Computed values

Task: estimate the SCAN+rVV10 result for a (100)-oriented surface of sodium aurate (NaAuO2) [#63] (9.0 Å film).
Answer: theoretical band-gap energy 1.09 eV

Task: estimate the DFT-r2SCAN result for InMnI3(110) surface [#12] (8.5 Å film) (remark: not the ground state).
Answer: theoretical band-gap energy 1.96 eV

Q: What does N12-SX give for K2Li2HfSe4 [#12]?
A: The theoretical band-gap energy is 1.96 eV.

Task: estimate the DFT-HSE06 result for RhAsP(001) surface [#14] (5.5 Å film).
Answer: theoretical band-gap energy 0.00 eV

Q: What does DFT-HSE06 give for ZrNiSi2(001) surface [#63] (13.4 Å film)?
A: The theoretical band-gap energy is 0.00 eV.

Q: What does DFT-PBEsol give for a (110)-oriented film of Hf3SiN (about 10 Å thick (on the ordered crystal's own axes))?
A: The theoretical band-gap energy is 0.00 eV.

Q: What does DFT-PBEsol give for a (100)-oriented surface of ytterbium nickel borocarbide (YbNi2B2C) [#139] (5.2 Å film)?
A: The theoretical band-gap energy is 0.00 eV.
When bulk YbNi2B2C (I4/mmm) is measured, the band gap is 0 eV (a metal, no gap).

Q: What does DFT-PBEsol give for Ti4Nb4Ir(100) surface [#139] (9.6 Å film)?
A: The theoretical band-gap energy is 0.00 eV.